Relaxed structures from a DFT study of H on Se's site in MgZn7Se8 (F-43m)

They can include metastable forms and reference structures, such as a clean host or a free molecule. Learned potentials proposed many of the starting structures, and made any amorphous part.

A periodic cell (HMg4Se31Zn28, charge +1), relaxed in r2SCAN:
64
Lattice="0 11.4043 0 -11.4043 0 0 0 0 11.4043" pbc="T T T"
Zn -11.392 5.743 0.008
Mg -5.661 5.721 0
Zn -5.686 11.371 0.016
Mg -11.15 0.049 0.243
Se -4.288 1.425 1.416
Se -1.462 4.303 1.388
Se -9.993 7.165 1.408
Se -7.151 9.973 1.394
H -9.828 0.715 1.543
Se -7.176 4.256 1.458
Se -4.24 7.215 1.452
Se -1.418 9.982 1.462
Zn -8.753 11.393 2.627
Zn -5.736 2.806 2.85
Zn -8.595 5.754 2.813
Zn -2.888 11.375 2.821
Zn -2.907 5.735 2.854
Zn -0.042 8.544 2.883
Zn -5.734 8.574 2.853
Zn -0.358 3.153 3.156
Se -7.3 1.41 4.103
Se -9.945 4.252 4.223
Se -9.992 9.986 4.239
Se -4.263 9.951 4.24
Se -1.464 1.387 4.293
Se -4.302 4.249 4.253
Se -7.145 7.121 4.255
Se -1.487 7.147 4.262
Mg -5.762 0.038 5.633
Zn -8.562 2.801 5.672
Zn -2.894 2.847 5.731
Mg -11.4 5.727 5.737
Zn -5.726 5.685 5.678
Zn -8.55 8.579 5.669
Zn -2.884 8.557 5.717
Zn -11.385 11.37 5.709
Se -9.99 1.422 7.113
Se -7.143 4.246 7.093
Se -4.296 7.104 7.108
Se -7.158 9.957 7.133
Se -1.428 9.98 7.129
Se -4.241 1.419 7.162
Se -1.46 4.223 7.163
Se -9.944 7.214 7.159
Zn -5.679 2.843 8.514
Zn -8.542 5.734 8.492
Zn -2.869 5.689 8.538
Zn -5.692 8.562 8.52
Zn -8.582 11.375 8.513
Zn -2.799 0.007 8.601
Zn -0.032 2.804 8.551
Zn -0.007 8.585 8.586
Se -7.11 1.386 9.941
Se -4.238 4.218 9.938
Se -10.007 4.308 9.931
Se -7.133 7.141 9.91
Se -1.431 7.122 9.966
Se -9.933 9.976 9.978
Se -4.266 9.982 9.967
Se -1.335 1.404 10.066
Zn -8.23 3.173 11.034
Zn -2.856 2.801 11.373
Zn -8.524 8.528 11.355
Zn -2.816 8.588 11.394

A periodic cell (HMg4Se31Zn28, charge -1), relaxed in r2SCAN with forces of up to 0.19 eV/Å left:
64
Lattice="0 11.4043 0 -11.4043 0 0 0 0 11.4043" pbc="T T T"
Zn -2.81 2.84 0.041
Zn -0.025 5.633 0.047
Mg -5.731 5.672 0.032
Zn -8.552 8.595 0.041
Zn -2.812 8.588 0.048
Zn -5.77 11.371 0.046
H -9.658 1.667 0.235
Mg -11.04 0.361 0.294
Se -4.29 1.407 1.431
Se -7.274 4.132 1.367
Se -9.999 7.118 1.429
Se -1.349 10.058 1.409
Se -1.279 4.094 1.504
Se -4.239 7.16 1.475
Se -7.301 10.119 1.497
Zn -5.784 2.81 2.82
Zn -8.596 5.628 2.818
Zn -2.8 5.606 2.81
Zn -5.804 8.607 2.799
Zn -9.237 0.467 2.895
Zn -11.047 2.262 2.883
Zn -0.028 8.578 2.852
Zn -2.835 11.375 2.851
Se -7.266 1.441 4.209
Se -9.972 4.162 4.217
Se -4.316 4.252 4.234
Se -7.156 7.095 4.231
Se -1.48 7.142 4.222
Se -4.269 9.925 4.221
Se -1.474 1.374 4.346
Se -10.026 9.953 4.328
Mg -5.742 0.01 5.663
Zn -2.886 2.848 5.692
Zn -8.541 2.873 5.729
Mg -11.399 5.678 5.675
Zn -5.709 5.705 5.67
Zn -8.563 8.528 5.683
Zn -2.882 8.528 5.699
Zn -0.051 11.352 5.763
Se -9.987 1.417 7.137
Se -7.102 4.299 7.134
Se -4.291 7.114 7.142
Se -7.162 9.92 7.148
Se -4.22 1.423 7.162
Se -1.484 4.244 7.151
Se -9.974 7.187 7.167
Se -1.466 9.936 7.188
Zn -5.636 2.867 8.524
Zn -8.54 5.754 8.529
Zn -2.819 0.003 8.646
Zn -0.027 2.841 8.558
Zn -2.841 5.709 8.582
Zn -11.396 8.585 8.648
Zn -5.698 8.563 8.582
Zn -8.561 11.377 8.561
Se -7.036 1.404 9.873
Se -9.993 4.343 9.892
Se -1.374 1.437 10.04
Se -4.217 4.242 9.978
Se -1.422 7.12 10.027
Se -7.163 7.18 9.974
Se -9.965 10.027 10.039
Se -4.278 9.976 10.026
Zn -8.614 2.762 11.16

A periodic cell (HMg4Se31Zn28, atomic moments summing to 0.4 μB), relaxed in r2SCAN with forces of up to 0.30 eV/Å left:
64
Lattice="0 11.4043 0 -11.4043 0 0 0 0 11.4043" pbc="T T T"
Mg -5.74 5.664 0.019
Zn -2.808 8.599 0.02
Mg -11.045 0.317 0.289
H -9.721 1.715 0.604
Se -4.288 1.412 1.415
Se -7.257 4.148 1.396
Se -1.401 4.241 1.415
Se -9.987 7.124 1.418
Se -4.238 7.162 1.439
Se -7.176 10.006 1.434
Se -1.356 10.049 1.405
Zn -5.75 2.83 2.814
Zn -8.565 5.664 2.807
Zn -2.874 5.679 2.839
Zn -5.728 8.534 2.832
Zn -0.036 8.56 2.823
Zn -2.851 11.367 2.818
Zn -8.667 11.341 2.887
Zn -0.132 2.851 2.973
Se -7.223 1.429 4.199
Se -9.958 4.2 4.218
Se -4.306 4.245 4.249
Se -7.154 7.1 4.248
Se -1.476 7.151 4.221
Se -4.254 9.928 4.22
Se -1.473 1.375 4.321
Se -10.019 9.919 4.322
Mg -5.707 0.005 5.684
Zn -8.575 2.814 5.713
Zn -2.894 2.841 5.725
Mg -11.403 5.707 5.694
Zn -5.721 5.683 5.677
Zn -8.561 8.509 5.726
Zn -2.874 8.532 5.702
Zn -0.009 11.375 5.74
Se -9.993 1.412 7.138
Se -1.476 4.244 7.147
Se -7.136 4.264 7.106
Se -4.296 7.108 7.118
Se -7.155 9.927 7.147
Se -4.233 1.43 7.189
Se -9.971 7.172 7.192
Se -1.446 9.962 7.151
Zn -5.691 2.858 8.538
Zn -8.542 5.715 8.534
Zn -2.807 0.007 8.623
Zn -0.03 2.856 8.559
Zn -2.858 5.706 8.559
Zn -5.696 8.547 8.56
Zn -11.402 8.594 8.616
Zn -8.544 11.374 8.553
Se -7.114 1.426 9.932
Se -9.981 4.299 9.925
Se -7.164 7.163 9.949
Se -1.356 1.427 10.04
Se -4.239 4.238 9.951
Se -1.428 7.13 9.992
Se -9.966 10.032 10.022
Se -4.275 9.98 9.993
Zn -8.691 2.726 11.313
Zn -5.73 0.007 11.388
Zn -2.85 2.813 11.382
Zn -11.382 5.694 11.381
Zn -8.579 8.559 11.385

A periodic cell (HMg4Se31Zn28, charge +1), relaxed in r2SCAN:
64
Lattice="0 11.4043 0 -11.4043 0 0 0 0 11.4043" pbc="T T T"
Mg -5.749 5.656 0.04
Zn -2.798 8.605 0.024
Se -4.276 1.425 1.378
Se -1.43 4.277 1.414
Se -9.977 7.129 1.379
Se -4.237 7.168 1.402
Se -7.128 9.976 1.415
Se -9.954 1.45 1.459
Se -7.202 4.202 1.479
Se -1.416 9.987 1.479
Zn -2.836 0.062 2.821
Zn -5.718 2.788 2.82
Zn -0.002 2.852 2.845
Zn -8.614 5.686 2.821
Zn -2.876 5.724 2.788
Zn -5.681 8.53 2.787
Zn -11.341 8.568 2.822
Zn -8.554 11.403 2.847
Se -4.256 4.248 4.221
Se -7.156 7.149 4.221
Se -1.416 7.133 4.187
Se -4.272 9.989 4.187
Se -7.16 1.43 4.261
Se -1.428 1.46 4.296
Se -9.974 4.244 4.26
Se -9.945 9.975 4.297
Zn -6.061 5.343 5.342
Zn -2.469 8.935 5.314
Zn -11.363 0.042 5.692
Zn -8.598 2.808 5.691
Zn -2.842 2.88 5.75
Mg -0.032 5.68 5.742
Mg -5.726 11.371 5.744
Zn -8.522 8.564 5.751
Se -4.254 1.458 7.143
Se -7.167 4.239 7.146
Se -9.946 7.151 7.142
Se -1.39 10.014 7.142
Se -9.978 1.424 7.162
Se -1.617 4.395 7.225
Se -7.006 9.782 7.228
H -4.278 7.114 8.065
Zn -2.883 0.021 8.55
Zn -0.077 2.914 8.52
Zn -11.381 8.522 8.55
Zn -8.485 11.322 8.521
Zn -5.692 2.821 8.561
Zn -8.585 5.714 8.563
Zn -3.086 5.912 8.643
Zn -5.478 8.303 8.644
Se -1.467 1.467 9.918
Se -9.936 9.938 9.92
Se -7.135 1.407 9.958
Se -4.288 4.246 9.956
Se -9.997 4.268 9.958
Se -7.157 7.116 9.955
Se -1.437 7.16 9.979
Se -4.243 9.963 9.978
Mg -11.389 0.016 11.367
Zn -8.577 2.826 11.385
Zn -2.846 2.864 11.376
Zn -0.019 5.693 11.379
Zn -8.538 8.559 11.376
Zn -5.711 11.382 11.377

A periodic cell (HMg4Se31Zn28, charge -1), relaxed in r2SCAN:
64
Lattice="0 11.4043 0 -11.4043 0 0 0 0 11.4043" pbc="T T T"
Zn -8.571 2.856 0.018
Zn -2.842 2.861 0.03
Mg -11.386 11.353 0
Zn -5.709 11.35 0.029
Se -4.272 1.403 1.417
Se -7.165 4.279 1.438
Se -9.971 7.094 1.434
Se -7.125 9.903 1.44
Se -1.452 9.879 1.44
Se -9.953 1.44 1.458
Se -1.43 4.307 1.454
Se -4.246 7.135 1.463
Zn -11.398 2.864 2.845
Zn -5.706 2.865 2.816
Zn -8.563 11.359 2.832
Zn -2.834 11.367 2.81
Zn -8.485 5.732 2.934
Zn -2.887 5.696 2.921
Zn -5.734 8.454 2.915
Zn -0.046 8.491 2.9
Se -1.385 1.366 4.238
Se -7.197 1.476 4.194
Se -4.284 9.985 4.196
Se -4.274 4.207 4.284
Se -9.966 4.271 4.251
Se -9.957 9.916 4.274
Se -6.969 7.004 4.448
Se -1.612 7.232 4.384
Mg -5.726 0.046 5.665
Zn -8.586 2.842 5.697
Zn -2.811 2.787 5.664
Mg -0.069 5.709 5.718
Zn -8.504 8.46 5.678
Zn -11.368 11.366 5.696
Zn -3.044 8.747 5.891
Zn -5.23 5.568 6.24
Se -9.982 1.405 7.135
Se -7.151 4.191 7.149
H -4.228 8.427 7.075
Se -7.171 9.96 7.11
Se -4.234 1.43 7.166
Se -1.485 4.198 7.15
Se -9.948 7.134 7.158
Se -1.383 10.011 7.17
Zn -3.493 5.518 7.989
Zn -5.45 8.677 8.296
Zn -8.506 5.699 8.543
Zn -2.812 0.03 8.591
Zn -5.746 2.777 8.598
Zn -11.396 2.881 8.553
Zn -0.059 8.451 8.592
Zn -8.582 11.349 8.563
Se -1.578 7.006 9.835
Se -7.01 7.224 9.782
Se -9.953 9.864 9.943
Se -7.167 1.355 10.018
Se -1.415 1.479 9.983
Se -4.267 4.164 9.958
Se -9.965 4.304 9.988
Se -4.23 9.983 9.992
Mg -5.692 5.711 11.342
Zn -0.074 5.737 11.349
Zn -8.502 8.474 11.358
Zn -2.813 8.454 11.358

A periodic cell (HMg4Se31Zn28, charge -3), relaxed in r2SCAN:
64
Lattice="0 11.4043 0 -11.4043 0 0 0 0 11.4043" pbc="T T T"
Mg -11.389 0.003 0.011
Zn -8.529 8.494 0.003
Zn -2.742 8.528 0.021
Zn -5.675 11.397 0.034
Se -4.225 1.42 1.414
Se -7.129 4.251 1.446
Se -1.375 4.278 1.427
Se -7.112 9.959 1.449
Se -9.907 1.46 1.468
Se -9.944 7.103 1.467
Se -4.214 7.151 1.469
Se -1.388 9.94 1.519
Zn -5.684 2.806 2.813
Zn -11.399 2.833 2.873
Zn -8.505 5.691 2.898
Zn -2.774 5.723 2.895
Zn -5.666 8.537 2.894
Zn -0.002 8.459 2.947
Zn -8.544 11.367 2.88
Zn -2.848 11.368 2.888
Se -7.162 1.457 4.242
Se -4.203 4.154 4.19
Se -1.369 1.367 4.302
Se -9.942 4.24 4.26
Se -1.509 7.204 4.329
Se -9.926 9.934 4.324
Se -4.229 9.934 4.272
Se -7.031 7.058 4.351
Zn -8.588 2.816 5.736
Zn -2.752 2.849 5.74
Mg -0.055 5.696 5.721
Mg -5.687 11.396 5.705
Zn -5.433 5.623 5.758
Zn -8.477 8.514 5.764
Zn 0 11.308 5.783
H -4.093 6.778 5.905
Zn -3.462 8.402 6.257
Se -7.129 4.227 7.081
Se -9.984 1.394 7.159
Se -4.21 1.444 7.174
Se -1.536 4.319 7.192
Se -9.93 7.149 7.183
Se -7.071 9.908 7.214
Se -1.444 9.926 7.162
Zn -4.386 6.273 7.918
Zn -5.164 8.523 8.328
Zn -0.035 2.95 8.485
Zn -2.771 0.01 8.59
Zn -5.665 2.882 8.576
Zn -8.45 5.737 8.565
Zn -0.034 8.523 8.629
Zn -8.512 11.366 8.561
Se -4.202 4.31 9.862
Se -7.089 7.245 9.921
Se -7.1 1.417 9.99
Se -1.4 1.514 9.966
Se -9.939 4.308 9.96
Se -1.458 7.095 9.962
Se -9.92 9.944 9.973
Se -4.185 10.041 10.073
Mg -5.667 5.713 11.343
Zn -8.54 2.872 11.383
Zn -2.879 2.926 11.365
Zn -0.009 5.761 11.366

A periodic cell (HMg4Se31Zn28, charge -2, atomic moments summing to 0.5 μB), relaxed in r2SCAN with forces of up to 0.10 eV/Å left:
64
Lattice="0 11.4043 0 -11.4043 0 0 0 0 11.4043" pbc="T T T"
Zn -8.566 2.876 0.008
Mg -11.398 11.368 0.005
Zn -5.705 11.37 0.033
Se -4.267 1.42 1.412
Se -7.143 4.275 1.435
Se -1.417 4.288 1.417
Se -9.952 7.088 1.43
Se -7.135 9.931 1.442
Se -9.94 1.448 1.457
Se -4.244 7.145 1.468
Se -1.448 9.893 1.455
Zn -11.399 2.863 2.844
Zn -5.7 2.85 2.82
Zn -2.858 11.362 2.829
Zn -8.461 5.736 2.925
Zn -2.85 5.686 2.892
Zn -5.716 8.511 2.916
Zn -0.031 8.462 2.886
Zn -8.561 11.368 2.861
Se -1.385 1.371 4.242
Se -7.184 1.477 4.221
Se -9.939 4.261 4.239
Se -4.24 9.945 4.246
Se -4.264 4.21 4.255
Se -1.559 7.198 4.326
Se -9.973 9.928 4.277
Se -6.969 7.042 4.439
Mg -5.708 0.013 5.678
Zn -2.812 2.799 5.663
Zn -8.578 2.851 5.726
Mg -0.042 5.71 5.693
Zn -8.508 8.503 5.693
Zn -11.393 11.357 5.728
Zn -3.114 8.467 5.96
Zn -5.212 5.657 6.167
Se -9.993 1.42 7.143
Se -7.129 4.229 7.126
Se -1.466 4.21 7.133
Se -7.187 9.981 7.14
Se -1.431 9.972 7.138
Se -4.236 1.442 7.17
Se -9.953 7.153 7.157
H -4.328 8.351 7.194
Zn -3.485 5.6 7.875
Zn -5.505 8.584 8.357
Zn -0.006 2.883 8.548
Zn -8.506 5.706 8.525
Zn -2.819 0 8.582
Zn -5.739 2.819 8.592
Zn -0.064 8.503 8.585
Zn -8.584 11.375 8.561
Se -7.058 7.214 9.824
Se -4.24 4.228 9.904
Se -1.554 7.041 9.853
Se -7.159 1.386 10.014
Se -1.426 1.475 9.969
Se -9.963 4.304 9.966
Se -9.951 9.895 9.952
Se -4.253 10.003 10.016
Mg -5.678 5.72 11.336
Zn -0.054 5.745 11.339
Zn -2.868 2.879 11.39
Zn -8.513 8.471 11.369
Zn -2.82 8.488 11.363

A periodic cell (HMg4Se31Zn28, atomic moments summing to 0.5 μB), relaxed in r2SCAN with forces of up to 0.12 eV/Å left:
64
Lattice="0 11.4043 0 -11.4043 0 0 0 0 11.4043" pbc="T T T"
Mg -5.728 5.674 0.022
Zn -2.804 8.597 0.03
Se -4.274 1.43 1.373
Se -1.423 4.281 1.406
Se -9.972 7.129 1.373
Se -4.235 7.167 1.425
Se -7.118 9.976 1.404
Se -9.941 1.452 1.465
Se -7.19 4.213 1.469
Se -1.421 9.983 1.484
Zn -5.711 2.795 2.818
Zn -0.016 2.843 2.848
Zn -8.609 5.69 2.818
Zn -2.822 5.748 2.818
Zn -11.368 8.547 2.85
Zn -5.653 8.579 2.821
Zn -2.855 0.036 2.854
Zn -8.548 11.38 2.853
Se -4.25 4.259 4.216
Se -7.145 7.152 4.216
Se -1.451 7.188 4.213
Se -4.211 9.948 4.216
Se -7.157 1.435 4.259
Se -1.426 1.452 4.306
Se -9.969 4.243 4.257
Se -9.95 9.974 4.303
Zn -5.99 5.413 5.368
Zn -11.382 0.017 5.721
Zn -8.582 2.821 5.697
Zn -2.842 2.883 5.747
Mg -0.053 5.716 5.702
Zn -8.52 8.56 5.746
Mg -5.685 11.347 5.703
Zn -2.956 8.439 5.772
Se -4.236 1.448 7.146
Se -7.13 4.274 7.133
Se -9.955 7.167 7.145
Se -1.426 9.976 7.083
Se -9.964 1.439 7.16
Se -1.604 4.398 7.216
Se -7.004 9.796 7.218
H -4.331 7.074 8.139
Zn -0.064 2.924 8.518
Zn 0 8.591 8.526
Zn -8.478 11.34 8.517
Zn -2.813 11.402 8.525
Zn -5.67 2.828 8.551
Zn -8.576 5.734 8.551
Zn -3.089 5.965 8.596
Zn -5.439 8.312 8.602
Se -1.455 1.483 9.922
Se -4.264 4.265 9.932
Se -7.139 7.137 9.934
Se -9.919 9.949 9.922
Se -7.119 1.419 9.954
Se -9.983 4.282 9.954
Se -1.43 7.176 9.96
Se -4.225 9.972 9.962
Mg -11.391 0.012 11.375
Zn -8.572 2.828 11.38
Zn -2.853 2.876 11.372
Zn -0.022 5.706 11.369
Zn -8.528 8.549 11.371
Zn -5.696 11.38 11.368

A periodic cell (HMg4Se31Zn28, atomic moments summing to 0.4 μB), relaxed in r2SCAN with forces of up to 0.26 eV/Å left:
64
Lattice="0 11.4043 0 -11.4043 0 0 0 0 11.4043" pbc="T T T"
Mg -5.734 5.648 0.011
Zn -2.787 8.577 0.025
Mg -11.142 0.413 0.318
H -9.653 1.648 0.677
Se -4.249 1.381 1.422
Se -7.23 4.114 1.397
Se -1.406 4.222 1.42
Se -9.976 7.077 1.422
Se -4.215 7.131 1.431
Se -7.114 9.936 1.395
Se -1.341 10.025 1.408
Zn -0.039 2.568 2.729
Zn -5.695 2.816 2.794
Zn -8.574 5.589 2.825
Zn -2.835 5.66 2.835
Zn -5.685 8.469 2.842
Zn -0.028 8.516 2.797
Zn -2.82 11.326 2.847
Zn -8.306 11.083 3.128
Se -10 4.089 4.143
Se -7.152 1.438 4.244
Se -4.285 4.238 4.248
Se -7.157 7.063 4.244
Se -1.45 7.134 4.229
Se -4.245 9.891 4.231
Se -1.484 1.362 4.331
Se -10.014 9.91 4.308
Zn -8.602 2.82 5.702
Zn -2.88 2.823 5.722
Mg -11.37 5.638 5.651
Zn -5.706 5.665 5.679
Zn -8.558 8.464 5.735
Zn -2.841 8.516 5.711
Mg -5.666 11.371 5.729
Zn -0.027 11.388 5.738
Se -9.977 1.382 7.14
Se -7.135 4.242 7.101
Se -1.454 4.222 7.14
Se -4.276 7.088 7.12
Se -4.212 1.415 7.204
Se -9.977 7.131 7.192
Se -7.168 9.903 7.157
Se -1.415 9.937 7.155
Zn -5.7 2.821 8.537
Zn -8.552 5.665 8.548
Zn -0.023 2.826 8.55
Zn -2.833 5.673 8.554
Zn -5.695 8.517 8.556
Zn -11.377 8.587 8.638
Zn -8.561 11.339 8.586
Zn -2.798 11.371 8.615
Se -7.098 1.381 9.94
Se -4.248 4.22 9.934
Se -7.173 7.141 9.946
Se -1.391 1.43 10.009
Se -9.978 4.246 9.955
Se -1.416 7.114 9.986
Se -4.26 9.941 9.987
Se -9.995 10.05 10.081
Zn -8.66 2.672 11.343
Zn -2.847 2.828 11.384
Zn -0.002 5.658 11.39
Zn -8.61 8.522 11.378
Zn -5.672 11.401 11.382

A periodic cell (HMg4Se31Zn28, charge -1), relaxed in r2SCAN with forces of up to 0.15 eV/Å left:
64
Lattice="0 11.4043 0 -11.4043 0 0 0 0 11.4043" pbc="T T T"
Mg -5.716 5.691 0.007
Zn -2.815 8.658 0.002
Mg -11.044 0.29 0.347
Zn -9.277 2.98 0.538
Se -4.254 1.46 1.41
Se -7.229 4.237 1.437
Se -1.448 4.374 1.383
Se -9.955 7.162 1.418
Se -4.218 7.207 1.427
Se -7.051 9.959 1.414
Se -1.357 10.038 1.422
H -9.836 0.21 1.792
Zn -11.018 2.908 2.33
Zn -2.752 0.066 2.833
Zn -5.762 2.836 2.813
Zn -2.87 5.732 2.843
Zn -11.398 8.583 2.845
Zn -8.664 11.191 2.792
Zn -8.497 5.748 2.88
Zn -5.627 8.588 2.871
Se -7.274 1.399 4.134
Se -1.219 1.536 4.089
Se -9.936 4.263 4.188
Se -4.28 4.254 4.24
Se -1.461 7.182 4.236
Se -4.172 10.02 4.235
Se -7.066 7.168 4.302
Se -9.976 9.884 4.387
Zn -2.75 2.839 5.6
Zn -11.374 0.082 5.651
Mg -5.703 0.063 5.66
Zn -8.576 2.849 5.658
Mg -11.374 5.722 5.683
Zn -5.67 5.681 5.705
Zn -2.817 8.599 5.712
Zn -8.51 8.529 5.787
Se -9.965 1.463 7.139
Se -4.189 1.496 7.139
Se -7.119 4.261 7.101
Se -1.443 4.255 7.137
Se -4.256 7.158 7.112
Se -1.389 10.059 7.11
Se -9.945 7.182 7.213
Se -7.121 9.995 7.174
Zn -2.834 5.727 8.535
Zn -8.499 0.059 8.597
Zn -2.782 0.064 8.592
Zn -5.745 2.809 8.597
Zn -11.402 2.885 8.585
Zn -8.52 5.702 8.554
Zn -5.664 8.593 8.559
Zn -11.367 8.676 8.587
Se -4.236 4.26 9.916
Se -7.133 7.186 9.928
Se -1.434 7.227 9.937
Se -10.004 4.364 9.96
Se -9.93 10.07 10.026
Se -4.26 10.054 9.974
Se -7.232 1.52 10.081
Se -1.333 1.452 10.059
Zn -5.738 0.089 11.367
Zn -2.822 2.889 11.385
Zn -0.033 5.794 11.359
Zn -8.531 8.589 11.391

A periodic cell (HMg4Se31Zn28, charge -1), relaxed in r2SCAN with forces of up to 0.18 eV/Å left:
64
Lattice="0 11.4043 0 -11.4043 0 0 0 0 11.4043" pbc="T T T"
Mg -11.063 0.28 0.34
Zn -9.225 2.926 0.465
Se -4.276 1.444 1.404
Se -7.24 4.227 1.423
Se -1.459 4.344 1.368
Se -9.982 7.143 1.407
Se -4.233 7.188 1.42
Se -7.081 9.935 1.396
Se -1.376 10.024 1.411
H -9.888 0.181 1.808
Zn -10.991 2.893 2.262
Zn -2.778 0.042 2.825
Zn -5.787 2.816 2.803
Zn -2.888 5.692 2.83
Zn -0.024 8.562 2.833
Zn -8.691 11.163 2.774
Zn -8.522 5.733 2.858
Zn -5.664 8.564 2.854
Se -7.297 1.37 4.111
Se -1.256 1.515 4.078
Se -9.955 4.235 4.158
Se -4.309 4.231 4.231
Se -1.49 7.158 4.222
Se -4.209 9.996 4.219
Se -7.096 7.148 4.288
Se -10 9.858 4.375
Mg -5.729 0.045 5.647
Zn -0.021 0.047 5.627
Zn -8.596 2.819 5.629
Zn -2.781 2.814 5.594
Mg -11.396 5.695 5.659
Zn -5.696 5.669 5.688
Zn -2.846 8.584 5.694
Zn -8.527 8.517 5.778
Se -9.996 1.434 7.114
Se -4.226 1.479 7.138
Se -7.148 4.239 7.078
Se -1.472 4.239 7.122
Se -4.283 7.143 7.099
Se -1.424 10.034 7.107
Se -9.974 7.166 7.193
Se -7.148 9.989 7.17
Zn -8.555 5.678 8.528
Zn -2.869 5.702 8.523
Zn -5.687 8.585 8.549
Zn -2.811 0.048 8.586
Zn -8.532 0.05 8.595
Zn -5.783 2.803 8.591
Zn -0.03 2.861 8.559
Zn -11.396 8.653 8.583
Se -4.264 4.238 9.911
Se -10.029 4.339 9.932
Se -7.165 7.169 9.909
Se -1.459 7.195 9.929
Se -1.356 1.43 10.045
Se -4.283 10.035 9.972
Se -9.96 10.055 10.017
Se -7.27 1.508 10.097
Zn -0.045 5.763 11.347
Zn -5.755 0.068 11.372
Zn -2.841 2.868 11.374
Mg -5.734 5.687 11.396
Zn -8.565 8.568 11.376
Zn -2.824 8.642 11.401

A periodic cell (HMg8Se63Zn56, charge +1), relaxed in r2SCAN:
128
Lattice="-11.4043 0 11.4043 0 11.4043 11.4043 -11.4043 11.4043 0" pbc="T T T"
Zn -8.557 5.708 2.846
Zn -2.897 5.757 2.869
Zn -5.72 8.582 2.864
Zn -0.35 3.172 3.176
Se -9.99 9.981 4.249
Se -4.278 4.281 4.279
Se -7.131 7.135 4.27
Se -12.86 12.796 4.303
Zn -2.881 2.871 5.734
Zn -5.7 5.729 5.701
Zn -8.537 8.582 5.682
Zn -11.376 11.375 5.725
Zn -8.547 14.201 5.69
Se -7.122 4.281 7.123
Se -4.272 7.141 7.132
Se -9.945 7.181 7.134
Se -12.836 9.966 7.124
Se -7.154 9.967 7.147
Se -9.983 12.825 7.131
Se -15.645 12.851 7.164
Se -12.863 15.656 7.163
Zn -5.67 2.872 8.523
Zn -8.531 5.758 8.504
Zn -11.4 8.554 8.549
Zn -5.687 8.587 8.543
Zn -5.698 14.235 8.541
Zn -8.554 17.082 8.544
Zn -2.847 5.727 8.558
Zn -14.244 11.393 8.564
Zn -8.548 11.402 8.555
Zn -11.41 14.259 8.561
Se -10.002 4.311 9.944
Se -7.143 7.169 9.938
Se -9.947 9.944 9.938
Se -18.505 12.796 9.947
Se -12.863 12.859 9.944
Se -15.645 15.655 9.946
Se -12.838 7.121 9.967
Se -15.683 9.965 9.971
Se -4.256 9.994 9.988
Se -7.129 12.829 9.978
Se -9.982 15.675 9.979
Se -12.821 18.546 9.988
Zn -8.224 3.176 11.053
Zn -11.394 5.762 11.412
Zn -14.256 8.553 11.405
Zn -8.535 8.574 11.384
Zn -2.814 8.593 11.407
Zn -17.082 11.375 11.431
Mg -11.401 11.402 11.406
Zn -5.706 11.405 11.4
Zn -2.849 14.203 11.383
Zn -14.246 14.259 11.399
Zn -8.554 14.256 11.406
Mg -17.066 17.149 11.409
Zn -11.399 17.112 11.41
Mg -5.689 17.082 11.403
Mg -22.555 11.451 11.651
Se -12.861 4.309 12.803
Se -9.984 7.165 12.823
Se -18.558 9.977 12.813
Se -7.124 9.977 12.832
Se -15.676 12.826 12.824
Se -4.28 12.83 12.834
Se -12.829 15.675 12.826
Se -9.976 18.538 12.83
Se -15.673 7.181 12.859
Se -12.869 9.944 12.86
Se -9.945 12.861 12.862
Se -7.163 15.647 12.865
Se -18.563 15.664 12.876
Se -15.614 18.59 12.871
Se -12.81 21.384 12.876
H -21.242 12.117 12.96
Zn -20.165 11.405 14.042
Zn -8.577 5.764 14.233
Zn -2.881 11.379 14.228
Zn -11.423 8.574 14.271
Zn -5.702 8.554 14.252
Zn -14.253 11.402 14.259
Zn -8.555 11.407 14.252
Zn -17.116 14.202 14.261
Zn -11.402 14.255 14.254
Zn -5.714 14.262 14.257
Zn -14.26 17.085 14.255
Zn -11.421 19.929 14.277
Se -18.699 12.81 15.512
Se -7.158 12.861 15.649
Se -9.941 15.647 15.644
Se -21.339 15.662 15.648
Se -12.869 7.168 15.664
Se -15.659 9.966 15.653
Se -9.975 9.977 15.682
Se -12.83 12.829 15.678
Se -15.7 15.647 15.67
Se -18.533 18.522 15.678
Se -12.873 18.532 15.66
Se -15.646 21.34 15.653
Zn -14.265 8.586 17.121
Zn -8.556 8.554 17.106
Mg -17.158 11.449 17.052
Zn -11.407 11.405 17.101
Mg -5.707 11.398 17.1
Zn -14.265 14.236 17.11
Zn -8.55 14.262 17.093
Mg -22.802 17.149 17.146
Zn -17.112 17.083 17.099
Mg -11.402 17.084 17.116
Zn -14.258 19.938 17.105
Se -12.82 9.993 18.55
Se -9.973 12.83 18.526
Se -18.541 15.646 18.51
Se -15.686 18.508 18.525
Se -15.637 12.831 18.574
Se -12.861 15.618 18.576
Se -21.34 18.59 18.596
Se -18.559 21.339 18.565
Zn -8.58 11.378 19.926
Zn -14.261 17.085 19.949
Zn -11.403 8.59 19.991
Zn -14.197 11.425 20.013
Zn -11.424 14.205 19.956
Zn -17.106 19.938 19.952
Se -15.634 15.616 21.348
Se -18.549 18.529 21.335
Se -21.335 21.379 21.399
Se -12.723 12.804 21.486
Zn -19.933 19.922 22.786
